Cd7Se6Cl2 (P-4m2, no. 115) by mBJ => computed Eg (mBJ) 2.16 eV